DFT results

Q: What does rev-vdW-DF2 give for Ra2SrHf2O7 [I4/mmm]?
A: The average electron effective mass is 0.64 mₑ.